First-principles data

crystal; case; theory; remark; Zr 3d5/2 core ionization energy (relative to the vacuum level of the surface with no adsorbate, calibrated using one experimental peak) [eV]
hydroxylated monoclinic ZrO₂(1̄11) surface (4.5 bridging OH/nm²); "surface Zr atom (bonded to 6 O, and to Cl of the adsorbate; 1.5 Å below the adsorbate-free surface's top heavy atom; one of 2 alike) beside intact adsorbed TiCl4, adsorbate coverage of 0.75 per nm²"; r2SCAN ΔSCF on r2SCAN+rVV10 geometries; "its lab check passed, but had no case like this; its calibration, in a metal, may not carry over; a bond of the surface opens; less sure for a transition metal in a compound"; 186.25